Sr5In2Bi (I4/mcm) was studied in DFT-r2SCAN (remark: metallic, and in good metals electrons carry most of the heat), where its bulk over shear modulus equals 1.66, its longitudinal sound speed equals 3.10 km/s, its transverse sound speed equals 1.79 km/s, its mean sound speed equals 1.99 km/s, its Debye temperature equals 175 K and its minimum lattice thermal conductivity equals 0.32 W/(m K).
Tl7Sb2 (Im-3m) was studied in r2SCAN+rVV10 (remark: metallic, and in good metals electrons carry most of the heat), where its bulk over shear modulus equals 3.35, its longitudinal sound speed equals 2.08 km/s, its transverse sound speed equals 0.96 km/s, its mean sound speed equals 1.08 km/s, its Debye temperature equals 104 K and its minimum lattice thermal conductivity equals 0.23 W/(m K).
Dy3BeCrS7 (P63) was studied in DFT-r2SCAN, where its bulk over shear modulus equals 1.45, its longitudinal sound speed equals 4.71 km/s, its transverse sound speed equals 2.82 km/s, its mean sound speed equals 3.12 km/s, its Debye temperature equals 343 K and its minimum lattice thermal conductivity equals 0.79 W/(m K).
Within DFT-r2SCAN, Ti4ZnGeN2 (P-6m2) (remark: metallic, and in good metals electrons carry most of the heat) is found to have a bulk over shear modulus of 1.60, a longitudinal sound speed of 7.25 km/s, a transverse sound speed of 4.24 km/s, a mean sound speed of 4.70 km/s, a Debye temperature of 597 K and a minimum lattice thermal conductivity of 1.6 W/(m K).
Within r2SCAN+rVV10, GaAlS3 (Cmc21) is found to have a bulk over shear modulus of 1.74, a longitudinal sound speed of 4.98 km/s, a transverse sound speed of 2.84 km/s, a mean sound speed of 3.16 km/s, a Debye temperature of 349 K and a minimum lattice thermal conductivity of 0.82 W/(m K).
Within DFT-r2SCAN, LaYCu2O2Se2 (P4mm) is found to have a bulk over shear modulus of 2.65, a longitudinal sound speed of 4.44 km/s, a transverse sound speed of 2.22 km/s, a mean sound speed of 2.50 km/s, a Debye temperature of 287 K and a minimum lattice thermal conductivity of 0.74 W/(m K).
Within r2SCAN+rVV10, NiCr2Te6 (P-31m) (remark: metallic, and in good metals electrons carry most of the heat) is found to have a bulk over shear modulus of 3.47, a longitudinal sound speed of 2.77 km/s, a transverse sound speed of 1.26 km/s, a mean sound speed of 1.43 km/s, a Debye temperature of 144 K and a minimum lattice thermal conductivity of 0.34 W/(m K).
Within DFT-r2SCAN, Pd9Ga2Bi (P4/mmm) (remark: metallic, and in good metals electrons carry most of the heat) is found to have a bulk over shear modulus of 3.81, a longitudinal sound speed of 4.35 km/s, a transverse sound speed of 1.92 km/s, a mean sound speed of 2.17 km/s, a Debye temperature of 259 K and a minimum lattice thermal conductivity of 0.73 W/(m K).
Within DFT-r2SCAN, HfNb3C2As2 (P3m1) (remark: metallic, and in good metals electrons carry most of the heat) is found to have a bulk over shear modulus of 1.56, a longitudinal sound speed of 6.57 km/s, a transverse sound speed of 3.86 km/s, a mean sound speed of 4.28 km/s, a Debye temperature of 520 K and a minimum lattice thermal conductivity of 1.3 W/(m K).
MgNiGa6 (R-3m) was studied in DFT-r2SCAN (remark: metallic, and in good metals electrons carry most of the heat), where its bulk over shear modulus equals 2.59, its longitudinal sound speed equals 4.20 km/s, its transverse sound speed equals 2.12 km/s, its mean sound speed equals 2.38 km/s, its Debye temperature equals 271 K and its minimum lattice thermal conductivity equals 0.69 W/(m K).
V10Ga6C (P-31m) was studied in DFT-r2SCAN (remark: metallic, and in good metals electrons carry most of the heat), where its bulk over shear modulus equals 1.56, its longitudinal sound speed equals 6.58 km/s, its transverse sound speed equals 3.87 km/s, its mean sound speed equals 4.29 km/s, its Debye temperature equals 539 K and its minimum lattice thermal conductivity equals 1.4 W/(m K).
Within DFT-r2SCAN, Mn2Pd4InSn (R-3m) (remark: metallic, and in good metals electrons carry most of the heat) is found to have a bulk over shear modulus of 3.80, a longitudinal sound speed of 4.37 km/s, a transverse sound speed of 1.93 km/s, a mean sound speed of 2.18 km/s, a Debye temperature of 256 K and a minimum lattice thermal conductivity of 0.71 W/(m K).
La4NiAg (P21/m) was studied in DFT-r2SCAN (remark: metallic, and in good metals electrons carry most of the heat), where its bulk over shear modulus equals 2.36, its longitudinal sound speed equals 2.81 km/s, its transverse sound speed equals 1.46 km/s, its mean sound speed equals 1.63 km/s, its Debye temperature equals 156 K and its minimum lattice thermal conductivity equals 0.33 W/(m K).
VSiSb (P4/nmm) was studied in DFT-r2SCAN (remark: metallic, and in good metals electrons carry most of the heat), where its bulk over shear modulus equals 1.20, its longitudinal sound speed equals 6.53 km/s, its transverse sound speed equals 4.10 km/s, its mean sound speed equals 4.51 km/s, its Debye temperature equals 530 K and its minimum lattice thermal conductivity equals 1.3 W/(m K).
Within DFT-r2SCAN, Zr6Ru7Al16 (Fm-3m) (remark: metallic, and in good metals electrons carry most of the heat) is found to have a bulk over shear modulus of 2.05, a longitudinal sound speed of 6.57 km/s, a transverse sound speed of 3.57 km/s, a mean sound speed of 3.98 km/s, a Debye temperature of 470 K and a minimum lattice thermal conductivity of 1.2 W/(m K).
Within DFT-r2SCAN, YAgOTe (P4/nmm) is found to have a bulk over shear modulus of 2.06, a longitudinal sound speed of 4.29 km/s, a transverse sound speed of 2.33 km/s, a mean sound speed of 2.60 km/s, a Debye temperature of 283 K and a minimum lattice thermal conductivity of 0.67 W/(m K).